[r2SCAN meta-GGA] Hg in R-3m, r2SCAN structure (remark: the lattice has imaginary phonons at 295 K in one or more functionals): Sharvin conductance per unit area through the (0001) plane = 0.687 ×10¹⁵ S/m², Sharvin conductance per unit area through the (10-10) plane = 0.557 ×10¹⁵ S/m², Sharvin conductance per unit area through the (11-20) plane = 0.542 ×10¹⁵ S/m², Sharvin conductance per unit area through the (10-11) plane = 0.584 ×10¹⁵ S/m²
[PBE0-D3(BJ)] the gas-phase reaction WEt6 + NH3 → WEt5(NH2) + C2H6: absolute wavenumber of the transition state's imaginary normal mode = 1391 cm⁻¹, d(N-H) of the breaking bond in the transition state = 1.320 angstrom, d(W-C) of the breaking bond in the transition state = 2.603 angstrom, TS C-H bond distance (bond being made) = 1.384 angstrom, TS W-N bond distance (bond being made) = 2.162 angstrom